{"formula": "monoclinic NaNb3O8", "sg": "P21/c, No. 14", "xc": "HSE06 hybrid DFT", "remark": "without LO-TO splitting", "maximum zone-center phonon frequency (no LO-TO splitting) [cm-1]": 934}
{"formula": "orthorhombic K2PbIn2O6", "sg": "Cmcm, No. 63", "xc": "DD-RSH-CAM with spin-orbit coupling", "calculated DD-RSH-CAM Eg(min. direct) − Eg(fundamental) [eV]": 0.05}
{"formula": "rhombohedral ordered Ga0.5Al0.5Sb", "sg": "R3m, No. 160", "xc": "r2SCAN meta-GGA", "high-frequency dielectric constant ε∞": 12.69, "lowest zone-center optical phonon frequency [cm-1]": 50, "ω_max(Γ) with LO–TO splitting [cm-1]": 329, "average polar-mode frequency ⟨ω⟩ [cm-1]": 250}
{"formula": "tetragonal Sr2RuN2", "sg": "I4/mmm, No. 139", "xc": "r2SCAN meta-GGA", "net magnetic moment μ [μ_B/atom]": 0.0}
{"formula": "CsPt4O8", "sg": "C2/m", "xc": "HSE06 hybrid DFT", "calculated minimum direct band gap [eV]": 2.04, "crystal density [g cm⁻³]": 7.08, "formation energy ΔEcp relative to the most competing phases [meV/atom]": -8}
{"formula": "tetragonal MgIr2Be2", "sg": "P4/mbm, No. 127", "xc": "the bands' velocities (r2SCAN, with PBEsol's spin-orbit correction)", "r2SCAN plasma frequency [eV]": 2.93}
{"formula": "tetragonal Ag2BeSiTe4", "sg": "I-4, No. 82", "xc": "HSE06 hybrid DFT", "calculated minimum direct band gap [eV]": 1.90, "crystal density [g cm⁻³]": 5.65, "formation energy ΔEcp relative to the most competing phases [meV/atom]": -9}
{"formula": "rhombohedral NiRuF6", "sg": "R-3, No. 148", "xc": "r2SCAN+DMFT at 600 K with no U on the anions, paramagnetic, at long wavelengths", "DMFT refractive index n in the long-wavelength limit": 1.77}
{"formula": "PrMgGa", "sg": "P-62m", "xc": "r2SCAN, with independent particles", "extinction coefficient k of the film at 248 nm": 2.35, "film RI at 248 nm": 1.45}
{"formula": "cubic BiRhSe", "sg": "P213, No. 198", "xc": "r2SCAN+rVV10", "ΔEf [eV atom⁻¹]": -0.5}
{"formula": "RuAgSn4", "sg": "I422", "case": "spin-orbit: if heavy", "xc": "Eliashberg theory (on r2SCAN's linear response, with PBEsol's spin-orbit correction)", "superconducting critical temperature Tc (isotropic Migdal–Eliashberg, r2SCAN, with any spin–orbit coupling correction) [K]": 0.5, "anisotropic Eliashberg Tc with the r2SCAN functional (incl. SOC correction, if any) [K]": 0.5, "electron-phonon mass enhancement parameter λ at the r2SCAN level, after any spin-orbit coupling correction": 0.46, "logarithmic average phonon frequency ω_log in r2SCAN, including any spin-orbit correction [meV]": 10.7, "r2SCAN electronic specific heat coefficient γ, including any spin-orbit correction [mJ/(mol K²)]": 7.11, "clean-limit λL (r2SCAN, SOC-corrected where applicable) [nm]": 62}
{"formula": "orthorhombic Mn6CoRu", "sg": "Cmmm, No. 65", "case": "(010) surface", "xc": "r2SCAN meta-GGA", "specific surface energy [J/m²]": 2.1}